monoclinic Al₂Ba₃Cu₄ [C2/m, no. 12]
functional: r2SCAN
mean atomic volume: 26.1 A^3/atom

tetragonal MnMoRh₂ [I4/mmm, no. 139]
functional: r2SCAN
main component Vzz of the EFG tensor at Mo: 2.39 ×10²¹ V/m²
asymmetry parameter η of the Mo EFG tensor: 0.00
absolute value of eQV_zz/h at the molybdenum nucleus: 1.27 MHz
frequency of the uppermost Mo NQR line: 0.382 MHz
main component Vzz of the EFG tensor at Mn: 0.09 ×10²¹ V/m²
asymmetry parameter η of the Mn EFG tensor: 0.00

trigonal La₃Rh₂ [P-3m1, no. 164]
functional: r2SCAN
La 5d PDOS per atom integrated over occupied states: 2.1
La 5d-band center vs. EF (occupied states): -1.99 eV
La 4f PDOS per atom integrated over occupied states: 0.2
La 4f-band center vs. EF (occupied states): -2.15 eV
Rh 4d PDOS per atom integrated over occupied states: 8.4
Rh 4d-band center vs. EF (occupied states): -2.57 eV

triclinic Cr₂Mn₃NiO₂₄P₆ [P1, no. 1]
functional: r2SCAN+U shifted to the HSE06 gap
refractive index at 589 nm for light polarized at 43° to a: 2.15
principal refractive index at 589 nm (axis inclined 34° to c): 2.16
RI at 589 nm (vibration direction 27° from b): 2.18